Simulation summary

According to HSE06-D3(BJ)//r²SCAN+rVV10, the reaction C6H15OSi* + H2O → C6H16OSi + OH* at a full inhibitor layer of butyl(dimethylamino)dimethylsilane (bound by SiMe2(nBu)(NMe2) + H* → SiC6H15* + C2H7N; 2.5 per nm²) on a-HfO$_2$ (6.7 OH/nm²) (1.19 nm² supercell) (remark: r2SCAN+rVV10 missed its lab check on layers' densities and losses; one patch of a glass that a learned potential made; other bonds change too) has an energy change of reaction from isolated reactants to adsorbed products of -0.42 eV, an overall reaction energy, separated reactants to separated products of 0.86 eV and a gaseous product desorption energy of 1.28 eV. At the transition-state theory on rev-vdW-DF2//r²SCAN+rVV10 level, the reaction Ru(PhEt)(Et-chd) → Ru(PhEt)* + Et-chd (Ru(PhEt)(Et-chd) = (1-ethyl-1,4-cyclohexadiene)(ethylbenzene)ruthenium) on amorphous SiO$_2$ bearing 4.1 fluorine atoms per square nanometer (1.45 nm² slab cell, gas phase at 10 Pa) (remark: this method missed its lab check on sticking probabilities; a higher saddle may lie on the way; a lower path may exist; a structure isn't fully relaxed; an unconfirmed saddle; an upper limit; crowded by its periodic images; one patch of a glass that a learned potential made; the slab has a lower form) shows an Arrhenius activation energy of the reaction from the adsorbed state at 250 °C of 2.01 eV and a common logarithm of the forward reaction rate coefficient (per second, from the adsorbed state) at 250 °C of -5.5. According to optB88-vdW//r²SCAN+rVV10, an inhibitor layer of 2,2,6,6-tetramethyl-3,5-heptanedione (enol) (bound by Hthd → C11H19O2* + ½ H2) on bare TiN(100) (1.78 nm² cell) (remark: r2SCAN+rVV10 missed its lab check on layers' densities and losses) has a θ$_{sat}$, until sites run out or further molecules gain over 1.5 eV less than the first of 1.7 molecules per nm². According to optB88-vdW//r²SCAN+rVV10, the reaction HfCl4 → HfCl3* + Cl* at a full inhibitor layer of CF3C2H4SH (bound by CF3C2H4SH → C3H4SF3* + ½ H2; 6.1 per nm²), less one molecule per cell, on pristine Cu(111) (1.48 nm² supercell) (remark: not checked against measurements; the inhibitors move aside, over an unknown barrier; the reference layer relaxed to a lower form; the top may be a constrained point on the way into the layer) has a transition-state energy relative to the separated reactants of 1.32 eV, an E$_a$ from the adsorbed state of 1.89 eV and an inhibitor-induced shift in transition-state energy (inhibited minus uninhibited surface, each at its best site) of 2.03 eV. According to transition-state theory on rev-vdW-DF2//r²SCAN+rVV10, tetrakis(dimethylamido)hafnium adsorbed on a full inhibitor layer of phenylphosphonic acid (bound by PhPO3H2 → PC6H6O3* + ½ H2; 2.0 per nm²) on pristine W(110) (1.48 nm² slab cell, gas phase at 10 Pa) (remark: not checked against measurements; with estimated vibrations) has a log10 of the equilibrium fractional coverage of the molecular (non-dissociated) precursor state at 250 °C, ignoring its reactions of -8.1. At the transition-state theory on rev-vdW-DF2//r²SCAN+rVV10 level, the reaction Ru(EtCp)2 → C14H17Ru* + H* (by C-H scission, on the surface's metal atoms; Ru(EtCp)2 = bis(ethylcyclopentadienyl)ruthenium) at a full inhibitor layer of (dimethylamino)trimethylsilane (bound by SiMe3(NMe2) → SiC3H9* + C2H6N*; 1.1 per nm²) on O-precovered Ru(0001) (θ = 0.25 ML, hcp hollows, 2×2 structure) (1.76 nm² slab cell, gas phase at 10 Pa) (remark: not checked against measurements; assumes that the H is carried off; the inhibitors move aside, over an unknown barrier; with estimated vibrations) shows a log10 of the net rate per site in s⁻¹ at 150 °C, for this reaction in the absence of competing ones of -4.3, a log10 of the net rate per site in s⁻¹ at 250 °C, for this reaction in the absence of competing ones of -3.5 and a log10 of the net rate per site in s⁻¹ at 350 °C, for this reaction in the absence of competing ones of -3.0.